Computed values

* BaAgAuGeSe4 (C2), electrons: HSE06 with spin–orbit coupling 300 K Seebeck coefficient when doped to 1e+18 carriers per cubic centimeter -395 μV K⁻¹, 300 K Seebeck coefficient when doped to 1e+19 carriers per cubic centimeter -204 μV K⁻¹, 300 K Seebeck coefficient when doped to 1e+20 carriers per cubic centimeter -68 μV K⁻¹, 300 K Seebeck coefficient when doped to 1e+21 carriers per cubic centimeter -44 μV K⁻¹
* BaSrMgP2 (#36): r2SCAN+rVV10 isochoric specific heat capacity (298 K) 0.374 J/g·K